Computed values

single Fe atom on free-standing ML 1T-HfSe₂ with a top-bottom Se vacancy pair at the shortest possible separation, TS for passing through the sheet
functional: r2SCAN+rVV10
out-of-plane distance from the center plane of the sheet: 0.05 angstrom
Fe Bader charge: -0.21 e
distance of closest approach between Fe and Se atoms: 2.51 angstrom
distance of closest approach between Fe and Hf atoms: 2.61 angstrom
energy cost of deforming the sheet: 0.25 eV